Computed values

Q: What does PBEsol give for trigonal KBa₂Bi₃O₉ (P3̄m1, No. 164) (at the lattice parameters of KBa₂Nb₃O₉)?
A: The electronic DOS in a window of about ±0.4 eV centered on the Fermi energy is 0.081 states/eV per atom.

Q: What does PET-OMat-S (machine-learned potential) give for monoclinic ordered NiGe₀.₁₂₅Si₀.₈₇₅ (Pm, No. 6)?
A: The E_form is -0.45 eV per atom.

Task: estimate the PBE result for VCoAg (Imm2) (+1.5% biaxial strain in the (001) plane) (remark: doubtful).
Answer: unit-cell parameter a 3.011 Å, unit cell dimension b 3.164 Å, c-axis lattice parameter 8.877 Å, crystal density 8.551 g/cc, mean distance to the closest neighbouring atom 2.505 Å and shortest Co nearest-neighbour distance 2.405 Å

Q: What does PBE+D3(BJ) give for 1T-VTe2 (P-3m1)?
A: The magnetization M is 0.25 μB/atom.